First-principles data

LiPbTiF₆ (space group #9) by r2SCAN+U shifted to the HSE06 gap => index of refraction at 9° to the a-axis for a wavelength of 589 nm 1.61, real part of the refractive index for E ∥ b at 589 nm 1.61, index of refraction at 589 nm almost perpendicular to the ab-plane 1.62
1:2 ordered perovskite Ba₃CaNb₂O₉ by HSE06 hybrid DFT => theoretical E_gap 4.30 eV